Crystal, Space group, System, Functional, Frequency of the highest magnons at 300 K [THz], Width of the highest magnons' line at 300 K [THz], Néel temperature that the spin dynamics takes [K]
barium thulium iron oxide BaTmFe2O5, Pmma, "couplings: orders-hse06, transition: Néel, kelvin: 300", UppASD on a fit to orders in HSE06, 15.9, 1.4, 581